Computed values

Compound, Space group, Theory, ΔE_f [eV per atom]
ZrTi2Al, Amm2, r2SCAN, -0.3